Calculated properties

Within optB88-vdW on rev-vdW-DF2 geometries, an ordered monolayer of the alkyne C8H6 (R-C≡CH → RCC* + ½ H2, R = phenyl) on clean Cu(100) (remark: this kind of calculation missed its lab check) is found to have an optimal packing density among 3.94, 4.51 and 5.26 (lowest energy per molecule) of 3.94 molecules/nm².

An ordered monolayer of the carboxylic acid C12H24O3 (R-COOH → RCOO* + H*, R = 11-hydroxyundecyl, H* on a surface anion) on uncovered (110) surface of TiO₂ with the rutile structure was studied in r²SCAN+rVV10 on rev-vdW-DF2 geometries (remark: this kind of calculation missed its lab check; sensitive to the slab's thickness; at one density or more, not every molecule is bonded to the surface; at one density or more, protons moved, so the layer isn't quite the equation's product), where its optimal packing density among 2.61, 3.49 and 5.23 (lowest energy per molecule) equals 2.61 molecules/nm².

An ordered monolayer of the thiol C6HF5S (R-SH → RS* + ½ H2, R = pentafluorophenyl) on clean Ru(0001) was studied in optB88-vdW on rev-vdW-DF2 geometries (remark: this kind of calculation missed its lab check; at one density or more, a ring has leant over, and binds through its carbons), where its optimal packing density among 2.65, 3.17 and 3.97 (lowest energy per molecule) equals 2.65 molecules/nm².

Within rev-vdW-DF2, an ordered monolayer of the carboxylic acid C5H10O2 (R-COOH → RCOO* + ½ H2, R = butyl) on clean β-Mo₂N-structure W₂N(001), tetragonal phase (remark: this kind of calculation missed its lab check) is found to have a most favorable packing density by energy per molecule (3.64 or 5.46) of 3.64 molecules/nm².

Within optB88-vdW on rev-vdW-DF2 geometries, an ordered monolayer of the thiol C11H22S (R-SH → RS* + ½ H2, R = undec-10-enyl) on clean Ag(111) (remark: this kind of calculation missed its lab check; without the metal adatoms that real thiolates bind) is found to have an optimal packing density among 3.97, 4.63 and 5.56 (lowest energy per molecule) of 4.63 molecules/nm².

An ordered monolayer of the carboxylic acid C12H24O3 (R-COOH → RCOO* + H*, R = 11-hydroxyundecyl, H* on a surface anion) on clean GaN(10-10) surface was studied in rev-vdW-DF2 (remark: this kind of calculation missed its lab check), where its optimal packing density among 2.43, 3.04 and 4.06 (lowest energy per molecule) equals 3.04 molecules/nm².

An ordered monolayer of the alcohol C8H18O (R-OH → RO* + H*, R = octyl, H* on a surface anion) on bare β-Ga2O3(010) was studied in optB88-vdW on rev-vdW-DF2 geometries (remark: this kind of calculation missed its lab check; at one density or more, includes a rearrangement of the surface), where its optimal packing density among 1.46, 2.91 and 4.37 (lowest energy per molecule) equals 1.46 molecules/nm².

Within optB88-vdW on rev-vdW-DF2 geometries, an ordered monolayer of the phosphonic acid C18H39O3P (R-PO(OH)2 → RPO3H* + ½ H2, R = octadecyl) on clean Ir(111) (remark: this kind of calculation missed its lab check; at one density or more, a proton has passed between the heads, so the equation gives their average form) is found to have an optimal packing density among 3.93, 4.49 and 5.24 (lowest energy per molecule) of 3.93 molecules/nm².

An ordered monolayer of the aminosilane C12H29NSi (O-H* + R-SiMe2(NMe2) → O-SiMe2R* + HNMe2, R = octyl) on hydroxylated α-Al₂O₃(1-102) with terminal and bridging OH densities of 4.1 and 4.1 nm⁻² respectively was studied in r²SCAN+rVV10 on rev-vdW-DF2 geometries (remark: this kind of calculation missed its lab check), where its most favorable packing density by energy per molecule (2.05 or 2.74) equals 2.05 molecules/nm².

An ordered monolayer of the phosphonic acid C6H6F9O3P (R-PO(OH)2 → RPO3H* + ½ H2, R = 1H,1H,2H,2H-perfluorohexyl) on clean RuAl(110) surface was studied in r²SCAN+rVV10 on rev-vdW-DF2 geometries (remark: this kind of calculation missed its lab check; r2SCAN+rVV10's magnetism here may be an artefact), where its optimal packing density among 2.28, 2.66 and 3.19 (lowest energy per molecule) equals 2.28 molecules/nm².

An ordered monolayer of the carboxylic acid C7H6O2 (R-COOH → RCOO* + ½ H2, R = phenyl) on bare Re(0001) was studied in optB88-vdW on rev-vdW-DF2 geometries (remark: this kind of calculation missed its lab check; at one density or more, a ring has leant over, and binds through its carbons), where its optimal packing density among 3.81, 4.36 and 5.08 (lowest energy per molecule) equals 5.08 molecules/nm².

An ordered monolayer of the amine C8H19N (R-NH2 → RNH2*, R = octyl) on clean β-Mo₂N(001) was studied in rev-vdW-DF2 (remark: this kind of calculation missed its lab check; r2SCAN+rVV10's magnetism here may be an artefact), where its most favorable packing density by energy per molecule (3.69 or 5.54) equals 3.69 molecules/nm².